Simulation summary

According to r2SCAN+rVV10, one Sb atom on a free-standing graphene monolayer with a divacancy and 4 substitutional N at its rim (at the transition state for crossing the sheet) has a distance from the sheet's mid-plane of 0.00 Å, a Bader charge of Sb of 1.46 e, a Hirshfeld moment of Sb of 0.72 μB, a net spin moment of 1 μB, a shortest Sb-N distance of 2.11 Å and a deformation energy of the sheet of 1.79 eV. According to r2SCAN+rVV10, an isolated Ag atom on unsupported graphene with a carbon divacancy (at the transition state for crossing the sheet) has a distance from the sheet's mid-plane of 1.36 Å, a Bader charge of Ag of 0.51 e, a shortest Ag-C distance of 2.26 Å and a deformation energy of the sheet of 0.73 eV. At the rev-vdW-DF2 level, single Zn atom on freestanding monolayer 1H-TaS2 with a V_Ta defect (at the relaxed adatom position) (remark: the same calculation in r2SCAN+rVV10 missed its lab check) shows a distance from the sheet's mid-plane of 1.53 Å. According to r2SCAN+rVV10, lone cesium atom on a free-standing one-layer 1H-MoS2 membrane with a small pore of two neighbouring missing S columns (at the relaxed adatom position) (remark: this method missed its lab check) has a distance from the sheet's mid-plane of 3.73 Å. According to r2SCAN+rVV10, one Pd atom on suspended single-layer 1T-TiS2 with a closest-spaced pair of V_S, one per face (at the transition state for crossing the sheet) has a distance from the sheet's mid-plane of 1.47 Å, a Bader charge of Pd of -0.25 e, a Hirshfeld moment of Pd of 0.18 μB, a net spin moment of 3.95 μB, a shortest Pd-S distance of 2.42 Å and a shortest Pd-Ti distance of 2.52 Å. According to rev-vdW-DF2, Rh adatom on a free-standing 1H-TaS2 monolayer with a V_S2 column vacancy (top and bottom S of the same column missing) (at the relaxed adatom position) (remark: the same calculation in r2SCAN+rVV10 missed its lab check) has a distance from the sheet's mid-plane of 1.19 Å. According to r2SCAN+rVV10, one Ir atom on suspended single-layer 1T-PtSe2 with a closest-spaced pair of V_Se, one per face (at the relaxed adatom position) (remark: this method missed its lab check) has a distance from the sheet's mid-plane of 1.32 Å. According to r2SCAN+rVV10, one Li atom on suspended single-layer 1T-HfSe2 with a closest-spaced pair of V_Se, one per face (at the relaxed adatom position) (remark: this method missed its lab check) has a distance from the sheet's mid-plane of 2.27 Å. At the r2SCAN+rVV10 level, an isolated Ru atom on suspended defect-free single-layer 2H-MoS2, strained 4% biaxially in tension (at the transition state for crossing the sheet) shows a distance from the sheet's mid-plane of 0.94 Å, a Bader charge of Ru of 0.35 e, a Hirshfeld moment of Ru of 0.02 μB, a net spin moment of 0 μB, a shortest Ru-S distance of 2.27 Å and a shortest Ru-Mo distance of 2.40 Å. At the r2SCAN+rVV10 level, one Ru atom on free-standing pristine monolayer 1T-PtSe2 (at its deepest site) shows a distance from the sheet's mid-plane of 0.47 Å, a Bader charge of Ru of 0.50 e, a Hirshfeld moment of Ru of 0.00 μB, a net spin moment of 0 μB, a shortest Ru-Se distance of 2.31 Å and a shortest Ru-Pt distance of 2.59 Å. At the r2SCAN+rVV10 level, one Ag atom on a free-standing pristine WS2 monolayer with the trigonal prismatic 1H structure (at the relaxed adatom position) (remark: this method missed its lab check) shows a distance from the sheet's mid-plane of 3.66 Å. At the r2SCAN+rVV10 level, one Zn atom on free-standing pristine monolayer 1H-WS2 (where it lands) (remark: this method missed its lab check) shows a distance from the sheet's mid-plane of 4.42 Å.